Calculated properties

Compound & Symmetry & System & Functional & Remark & Calculated band gap [eV] & measured \\
\hline
87R-SiC & - & (11-20) in-plane biaxial strain of +2.4% & HSE06 & - & 2.63 & unstrained SiC (hexagonal, c = 1.5117 nm, P63mc): band gap 2.86 eV (300 K) \\
rhombohedral Pt3Al4 & R-3m, rhombohedral & - & HSE06 & - & 0.00 & - \\
LaCoGe & P4/nmm & -1.5% biaxial strain in the (001) plane & r2SCAN & doubtful: it relaxed to a cell whose proportions differ from the given one's by over 8% & 0.00 & - \\
In3AsSb2 & P-3m1 & -0.8% uniaxial strain along [0001] & HSE06 & - & 0.00 & - \\